DFT results

Within DD-PBE0 on HSE06 geometries, a Ba<sub>Hf</sub> center in monoclinic HfO<sub>2</sub> (charge -1, spin 1/2, about C1 symmetry, nucleus: Hf with 7 O at 2.04 to 2.21 Å, 2.16 Å from the atom with the most spin) (remark: this charge is never the stable one) is found to have a net spin on the atom (in its Voronoi cell) of -0.006 electrons.
subsurface F_i in Rh(110) (1.6 F atoms/nm², most stable site up to 2.15 Å deep) was studied in rev-vdW-DF2 (remark: this method missed its lab check on pure metals; a host atom moved far off its site), where its absorption energy (F taken from gaseous HF minus ½ H2, negative if exothermic) equals 3.97 eV and its energy relative to F on the surface equals 4.24 eV.